Computed values

[DSH] Na4TeO5 (I4): calculated band gap = 5.96 eV
[HSE] CoSbTe (Pmn21): calculated band gap = 0.00 eV